[DFT (r2SCAN)] tetragonal ScZnGa2 (P4/mmm, tetragonal): electron occupation of the 3d subshell per scandium atom = 2.2, band center ε_3d − E_F of occupied Sc states = -1.97 eV, electron occupation of the 3d subshell per zinc atom = 9.9, band center ε_3d − E_F of occupied Zn states = -7.57 eV, electron occupation of the 4s subshell per gallium atom = 1.2, band center ε_4s − E_F of occupied Ga states = -6.47 eV